La2Zn3Al6 (P-62m), (10-10) face, 6.7 Å film
functional: DFT (PBEsol)
density of electronic states g(E) within roughly 0.2 eV on either side of the Fermi level: 0.706 states/eV per atom

Ta3Al2C (P4_132), (001) face, 8.8 Å film
functional: r2SCAN+SOC
work function φ: 4.06 eV

KNaGeO3 (Pna2_1), neutral V_Ge center, 48-atom cell
functional: vdW-DF
total magnetic moment per cell: 2 Bohr magnetons
largest local magnetic moment (spin contribution): 0.921 Bohr magnetons

HfV2O6 (C2/m), Sb_V center, 1 in 6
functional: EV93
remark: doubtful
calculated largest gap near EF: 1.847 eV

CrTi2NbN4 (P2/m), Hf_Nb center, 1 in 4
functional: r2SCAN meta-GGA
remark: doubtful
substitutional energy: -1.62 eV

TlAlF4 (C2/c), neutral F vacancy (2-fold site), 24-atom cell, from the pure elements
functional: DFT-LDA
remark: doubtful: it includes the strain energy of another functional's geometry
energy of formation: 7.00 eV

2H-tantalum diselenide, N_Se center, 1 in 16
functional: HSE06+D3(BJ)
remark: doubtful: the cell isn't fully relaxed
substitutional energy: 1.13 eV

MnCr3Ga2 (Amm2)
functional: r2SCAN meta-GGA
average volume per atom: 12.0 Å^3/atom

CaNiSi2, thin film exposing the (11-20) face, about 8 Å thick (on the ordered crystal's own axes), with La for the outermost Ca
functional: HSE06 hybrid DFT
calculated E_gap: 0.00 eV

CuAl2Se3I (Cm)
functional: HSE06 hybrid DFT
formation energy: -0.85 eV/atom

MnPt3O8, Sb_Pt center in a sheet, 1 in 9
functional: r2SCAN+rVV10
total magnetic moment per cell: 10 Bohr magnetons
largest local magnetic moment (spin contribution): 3.179 Bohr magnetons

In8Te2Se3S3, sheet
functional: vdW-DF2
remark: doubtful
valence band maximum below the vacuum level: 5.74 eV

Ti6CN2 (P4_2/mnm)
functional: mBEEF
remark: doubtful: it includes the strain energy of another functional's geometry
formation energy: -1.17 eV/atom

Ni2SiO4 (nickel orthosilicate) (Fd-3m), C_O center, 12.5% C
functional: PBEsol+U+SOC
calculated ε(lowest unoccupied) − ε(highest occupied): 0.181 eV

RuIrNi2Al4 (R-3m), Pt_Ir center, 1 in 4
functional: HSE06 hybrid DFT
substitutional energy: -0.04 eV

IrPd3Ge2Si2 (Pm), Sn_Ge center (site 1 of 2), 1 in 8
functional: r2SCAN meta-GGA
substitutional energy: 0.31 eV

ordered Y2Si0.5Ge0.5S (I-4m2)
functional: DFT (PBEsol)
average volume per atom: 22.4 Å^3/atom

In8GaSn6 (R-3), (0001) face, 12.7 Å film
functional: HSE06 hybrid DFT
work function φ: 3.96 eV

Fe6NiGaN2 (Fm-3m), neutral Ni_Ga center, 40-atom cell
functional: HSE06 hybrid DFT
remark: doubtful: the cells may be in different spin or electronic states, so their differences needn't come from the stated change
density of electronic states g(E) within roughly 0.4 eV on either side of the Fermi level: 0.244 states/eV per atom
spin polarisation in the vicinity of the Fermi level: -66.21 %
total magnetic moment per cell: 69.66 Bohr magnetons
largest local magnetic moment (spin contribution): 2.912 Bohr magnetons

TaOs (C2/c)
functional: r2SCAN meta-GGA
cell parameter a: 5.442 Å
unit cell dimension b: 9.211 Å
lattice constant c: 3.152 Å
density: 19.13 g/cc
⟨dNN⟩: 2.700 Å
average distance from Os to its 14 nearest neighbors: 2.942 Å

In3AlN3P (P3m1), (11-20) face, 5.3 Å film
functional: HSE06 hybrid DFT
CBM depth below vacuum: 4.18 eV

BaAuAl6 (P4/mmm), Sn_Al center (5-fold site), 1 in 24
functional: HSE06 hybrid DFT
density of electronic states g(E) within roughly 0.4 eV on either side of the Fermi level: 0.224 states/eV per atom

CePd2Al8 (C2/m)
functional: rVV10
net magnetization: 0.07 μB per atom

ScSeCl (Pmmn)
functional: rev-vdW-DF2
calculated E_gap: 1.25 eV